amorphous InGaZnO4, Ga atom (bonded to 4 O and 1 H; to 4 O without the defect; 1.87 Å from the defect) at interstitial H (charge -1; as H on metal; nearest metals Ga at 1.9 Å, In at 1.9 Å, Ga at 3.2 Å, Ga at 3.2 Å and Ga at 3.4 Å) by LAK on r2SCAN geometries (remark: such values missed their lab check; a learned potential made the glass; usually not the lowest form at this charge; includes a lasting rearrangement of the glass) => nuclear quadrupole coupling constant C_Q of ⁷¹Ga -13.9 MHz